Calculations on diffusion of the pair of substitutional Mg and a vacancy on Si sites along the (112)[1-10] symmetric tilt grain boundary in C11b MoSi2 with RPBE (remark: not checked against measurements) yield a segregation energy from the same defect in bulk MoSi2 (negative if bound) of -2.17 eV.
Calculations on inward hopping of B at the Si termination of ZrSi2(021) (axes c < a < b, 1.6 B atoms/nm², from its most stable site up to 2.58 Å deep to that 2.58 to 5.16 Å deep) with BEEF-vdW + harmonic transition-state theory on rescaled rev-vdW-DF2 geometries and vibrations (remark: not checked against measurements; metastable, as a structure with a displaced host atom lies lower; the saddle leads to a state with a displaced host atom) yield a log10 of the rate constant in s⁻¹ (200 °C) of -1.3, a log10 of the rate constant in s⁻¹ (300 °C) of 1.2 and a log10 of the rate constant in s⁻¹ (400 °C) of 2.9.
With PBEsol, we obtain for Zn at the Σ3 (112)[1-10] symmetric tilt grain boundary in fcc Rh (one solute atom per 0.71 nm²) (remark: only its sign in r2SCAN was checked against measurements) a Rice-Wang change in the work of separation per solute atom (negative if embrittling) (solute at its most stable site on either fracture surface) of -0.75 eV.
With ωB97M-V//ωB97X-D3(BJ), we obtain for the gas-phase dissociation Sn(OH)(iPr-amd) → Sn(iPr-amd) + OH (iPr-amd: N,N'-diisopropylacetamidinato) (remark: not checked against measurements) a bond dissociation energy at 0 K of 3.94 eV.